{"compound": "β-Si3N4(0001) with surface densities of 6.0 nm⁻² for OH and 6.0 nm⁻² for NH", "system": "those unreacted N-H bonds that were held in place (8 per cell) around the step O-H* + Hf(NMe2)4 → O-Hf(NMe2)3* + HNMe2, computational cell 1.5 nm² in area", "method": "finite-field PBEsol", "remark": "not checked against measurements; the product may have lower forms; each bond is taken as a local mode", "summed infrared intensity of their stretches (after the step, field normal to the surface) [km/mol]": 112}
{"compound": "(101)-oriented alpha-cristobalite SiO2 with 4.9 Q3 Si-OH surface sites per nm²", "system": "those unreacted O-H bonds that were held in place (3 per cell) around the step O-Ru(C5H5)(CO)2* + H2O → O-Ru(OH)(CO)2* + CpH (earlier: RuCpEt(CO)2 binds at O-H and loses Et as C2H6), computational cell 1.6 nm² in area", "method": "finite-field PBEsol", "remark": "not checked against measurements; each bond is taken as a local mode", "summed infrared intensity of their stretches (before the step, field normal to the surface) [km/mol]": 19}
{"compound": "Ge(100)-(2×1) with 0.5 ML OH and 0.5 ML H (one of each on every dimer, OH all on one side of the row)", "system": "those unreacted O-H bonds that were held in place (1 per cell) around the step O-H* + Hf(NEtMe)4 → O-Hf(NEtMe)3* + HNEtMe, computational cell 1.3 nm² in area", "method": "finite-field PBEsol", "remark": "not checked against measurements; the product may have lower forms; each bond is taken as a local mode", "summed infrared intensity of their stretches (after the step, field normal to the surface) [km/mol]": 8}